Calculated properties

[r²SCAN] non-crystalline In-Ga oxide of metal composition In:Ga = 1:1, In atom (bonded to 5 O; to 4 O without the defect; 3.41 Å from the defect) at an O vacancy (charge +2; the missing O was bonded to 1 In and 2 Ga; nearest metals In at 2.2 Å, Ga at 2.4 Å, Ga at 2.8 Å, In at 2.9 Å and In at 3.4 Å) (remark: not checked against measurements; a learned potential made the glass; includes a lasting rearrangement of the glass; without the cell's charged background, about 0.2 eV higher per unit of positive charge; with the core hole its sign may differ): In 1s BE shift (initial state only) vs. mean In BE of the defect-free film = 0.22 eV, In 1s binding energy shift without final-state effects, relative to the same atom in the absence of the defect = 0.15 eV
[r²SCAN] non-crystalline Ga-Zn oxide of metal composition Ga:Zn = 5:1, Ga atom (bonded to 5 O; to 4 O without the defect; 2.39 Å from the defect) at interstitial H (charge +1; as a hydroxyl; nearest metals Ga at 2.4 Å, Ga at 2.4 Å, Ga at 2.6 Å, Zn at 2.7 Å and Zn at 3.1 Å) (remark: not checked against measurements; a learned potential made the glass; without the cell's charged background, about 0.2 eV higher per unit of positive charge; with the core hole its sign may differ): Ga 1s BE shift (initial state only) vs. mean Ga BE of the defect-free film = 0.03 eV, Ga 1s binding energy shift without final-state effects, relative to the same atom in the absence of the defect = 0.16 eV
[r²SCAN] AlOs (space group Pm-3m, No. 221), Ni diffusion by exchange with a vacancy, occupying the Os lattice site, associated with a missing Os atom (remark: this method missed its lab check; an upper bound): E_a for diffusion at constant c_v = 2.87 eV
[RPBE on rescaled r²SCAN geometries] Ru (ruthenium metal) (space group P6_3/mmc, No. 194), interstitial N paired with interstitial O, 96-site supercell, pair separation 3.16 Å, 1 common host neighbor, N coordinated by 6 Ru and O by 4 Ru (remark: not checked against measurements): binding energy of the complex (positive if association is favoured) = -0.134 eV